DFT results

In2TiMoO6 (#123), constrained to the Li2TiMoO6 lattice by DFT-r2SCAN (remark: doubtful) → mean density of states in a window of roughly ±0.2 eV centred on E_F 0.457 states/eV per atom
lithium bismuthide (#194), uniaxial strain ε = -0.8% along [0001] by GLLB-SC → average electron effective mass 0.30 mₑ